Simulation summary

A Ga atom (neighbours O at 1.86, 1.89, 1.94, 2.07 and 2.08 Å; nearest metal Ga at 3.05 Å; 2.65 Å from the defect) at interstitial H (charge +1; as a hydroxyl; nearest metals Ga at 2.4 Å, Ga at 2.7 Å, Zn at 2.7 Å, Ga at 2.8 Å and Ga at 3.2 Å) in non-crystalline InGaZnO4 was studied in DFT (r2SCAN) (remark: not checked against measurements; a learned potential made the glass; includes a lasting rearrangement of the glass; without the cell's charged background, about 0.2 eV higher per unit of positive charge; with the core hole its sign may differ), where its initial-state Ga 1s binding-energy shift (relative to its element's mean in the defect-free film) equals 0.41 eV and its initial-state Ga 1s binding-energy shift (relative to the same atom without the defect) equals 0.32 eV.